Simulation summary

| Compound | Space group | Method | Result |
|---|---|---|---|
| KThPt4(100) surface | F-43m | r2SCAN | surface energy 0.8 J/m2 |
| KRhP2O7 | P21/c | r2SCAN+rVV10 | density 3.71 g/cm³; energy above competing phases -33 meV/atom; cohesive energy 5.19 eV/atom |
| Cu3Nb7O19 | P21 | r2SCAN+U | density 5.52 g/cm³; energy above competing phases 22 meV/atom |
| Ga3AsS3 | Cc | HSE06 | computed least direct gap 2.65 eV; computed band gap with spin-orbit coupling 2.64 eV |